crystal  space group  case  method  remark  result
ordered PbSe0.5Te0.5  P2/m, No. 10  (110) surface plane, slab thickness = 11.5 Å  HSE06  -  average distance from each atom to its closest neighbor 2.941 Å; slab thickness d between the centres of the outermost atoms 10.55 Å; shortest interatomic distance 2.776 Å
NiAu2Zn3  -  film with its surfaces parallel to the (101) planes, thickness ≈ 9 Å, indices referred to the ordered cell, Pt substituted for the outermost Au  PBEsol  -  average distance from each atom to its closest neighbor 2.498 Å; z_max − z_min of the atomic positions 7.294 Å; shortest interatomic distance between a substituted site and the remainder of the film 2.506 Å
PtSnMoS6  P312, No. 149  freestanding sheet, 2-layer  r²SCAN+rVV10  -  average distance from each atom to its closest neighbor 2.390 Å; z_max − z_min of the atomic positions 8.213 Å; average interlayer distance d 5.547 Å
Zr2ZnIn  I4/mmm  (100) surface, 6.5 Å film  r2SCAN  -  average distance from each atom to its closest neighbor 2.983 Å; slab thickness d between the centres of the outermost atoms 4.738 Å; shortest interatomic distance 2.956 Å
Ag2CuIn4  C2/m, No. 12  (001) surface plane, slab thickness = 16.2 Å  r2SCAN  -  average distance from each atom to its closest neighbor 2.683 Å; slab thickness d between the centres of the outermost atoms 14.13 Å; shortest interatomic distance 2.651 Å
Zr2TiAl3  P63/mmc, No. 194  (10-10) surface plane, slab thickness = 14.0 Å  r2SCAN  -  average distance from each atom to its closest neighbor 2.778 Å; slab thickness d between the centres of the outermost atoms 12.85 Å; shortest interatomic distance 2.579 Å
La3NiSn  P63/mmc, No. 194  (10-10) surface plane, slab thickness = 6.4 Å  r2SCAN  -  average distance from each atom to its closest neighbor 2.915 Å; slab thickness d between the centres of the outermost atoms 4.706 Å; shortest interatomic distance 2.760 Å
Ca3NiIn3Ge2  P-62m, No. 189  (10-10) surface plane, slab thickness = 6.3 Å  r2SCAN  -  average distance from each atom to its closest neighbor 2.894 Å; slab thickness d between the centres of the outermost atoms 5.190 Å; shortest interatomic distance 2.833 Å
HfZrCoAs  -  (100) film, about 10 Å thick (on the ordered crystal's own axes), with Bi for the outermost As  PBEsol  -  average distance from each atom to its closest neighbor 2.558 Å; z_max − z_min of the atomic positions 9.819 Å; shortest interatomic distance between a substituted site and the remainder of the film 2.774 Å
Hf3TaRh2  P4/mmm, No. 123  (110) surface plane, slab thickness = 4.6 Å  r2SCAN  -  average distance from each atom to its closest neighbor 2.655 Å; slab thickness d between the centres of the outermost atoms 2.423 Å; shortest interatomic distance 2.633 Å
W2MoGe3Si3  I4mm, No. 107  (110) surface plane, slab thickness = 9.2 Å  PBEsol  -  average distance from each atom to its closest neighbor 2.538 Å; slab thickness d between the centres of the outermost atoms 7.400 Å; shortest interatomic distance 2.481 Å
MoVPt2Se8  P2, No. 3  freestanding sheet, 1-layer slab  r²SCAN+rVV10  doubtful  average distance from each atom to its closest neighbor 2.457 Å; z_max − z_min of the atomic positions 3.340 Å; lattice parameter a 6.185 Å; lattice constant b 6.896 Å
Y3CuAl3Si2  P-62m, No. 189  (10-10) surface plane, slab thickness = 11.9 Å  r2SCAN  -  average distance from each atom to its closest neighbor 2.684 Å; slab thickness d between the centres of the outermost atoms 10.76 Å; shortest interatomic distance 2.592 Å
In2F3  C2/m  (010) surface, 6.5 Å film  r2SCAN  -  average distance from each atom to its closest neighbor 2.177 Å; slab thickness d between the centres of the outermost atoms 4.782 Å; shortest interatomic distance 2.112 Å
Pd8Zn2Sb  C2/m  (110) surface, 7.7 Å film  r2SCAN  -  average distance from each atom to its closest neighbor 2.579 Å; slab thickness d between the centres of the outermost atoms 7.264 Å; shortest interatomic distance 2.510 Å
WMo2Cr  P4/mmm, No. 123  (110) surface plane, slab thickness = 6.5 Å  r2SCAN  -  average distance from each atom to its closest neighbor 2.578 Å; slab thickness d between the centres of the outermost atoms 4.269 Å; shortest interatomic distance 2.491 Å
ScPd2In2  P-3m1  (0001) surface, 16.4 Å film  r2SCAN  -  average distance from each atom to its closest neighbor 2.726 Å; slab thickness d between the centres of the outermost atoms 14.68 Å; shortest interatomic distance 2.684 Å
SbInSeTe2  R3m, No. 160  freestanding sheet, 2-layer  r²SCAN+D3(BJ)  -  average distance from each atom to its closest neighbor 2.924 Å; z_max − z_min of the atomic positions 16.80 Å; average interlayer distance d 10.02 Å
B3N2P  I-4m2, No. 119  (100) surface plane, slab thickness = 5.5 Å  r2SCAN  -  average distance from each atom to its closest neighbor 1.577 Å; slab thickness d between the centres of the outermost atoms 4.585 Å; shortest interatomic distance 1.478 Å
Hf3C2N  P-3m1, No. 164  (10-10) surface plane, slab thickness = 5.6 Å  r2SCAN  -  average distance from each atom to its closest neighbor 2.086 Å; slab thickness d between the centres of the outermost atoms 4.332 Å; shortest interatomic distance 2.051 Å
CaCu2In  Pmma, No. 51  (001) surface plane, slab thickness = 14.3 Å  r2SCAN  -  average distance from each atom to its closest neighbor 2.649 Å; slab thickness d between the centres of the outermost atoms 11.99 Å; shortest interatomic distance 2.500 Å
V2WCr3  Cmmm, No. 65  (100) surface plane, slab thickness = 4.1 Å  r2SCAN  -  average distance from each atom to its closest neighbor 2.371 Å; slab thickness d between the centres of the outermost atoms 2.286 Å; shortest interatomic distance 2.313 Å
delta′-Ti2N  -  (101) surface plane, slab thickness = 7.4 Å  r2SCAN  -  average distance from each atom to its closest neighbor 1.993 Å; slab thickness d between the centres of the outermost atoms 6.156 Å; shortest interatomic distance 1.898 Å
Ru5Pt2  Immm, No. 71  (010) surface plane, slab thickness = 5.7 Å  r2SCAN  -  average distance from each atom to its closest neighbor 2.607 Å; slab thickness d between the centres of the outermost atoms 3.732 Å; shortest interatomic distance 2.558 Å